DFT results

ErAgSi [P-62m, No. 189] was studied in r²SCAN (remark: metallic, and in good metals electrons carry most of the heat), where its ratio of bulk modulus to shear modulus equals 1.59, its speed of sound (longitudinal) equals 4.60 km/s, its vt equals 2.69 km/s, its average sound speed v_avg equals 2.98 km/s, its Debye temp. equals 331 K and its minimum lattice thermal conductivity equals 0.77 W m-1 K-1.
YPt3Si [P4mm, No. 99] was studied in r²SCAN (remark: metallic, and in good metals electrons carry most of the heat), where its ratio of bulk modulus to shear modulus equals 2.38, its speed of sound (longitudinal) equals 4.54 km/s, its vt equals 2.36 km/s, its average sound speed v_avg equals 2.64 km/s, its Debye temp. equals 302 K and its minimum lattice thermal conductivity equals 0.76 W m-1 K-1.